formula; symmetry; system; method; remark; result
Pb3Sn; -; (0001) film, about 11 Å thick, with Cu for the outermost Pb; GGA-PBEsol; -; DOS near E_F (about ±0.2 eV) 0.524 states/eV per atom
cubic O3SrTi; Pm-3m, cubic; point defect Ti(Sr)^×, 40-atom cell; RPBE; doubtful; total magnetization of the cell 1.991 μB
WGeSi; C2/m; neutral W vacancy, 36-atom cell, from the pure elements; r²SCAN; -; formation energy E_f 2.34 eV
CoNi; R-3m; (10-10) surface, 4.9 Å film; AM05; -; magnetic moment 1.22 Bohr magnetons per atom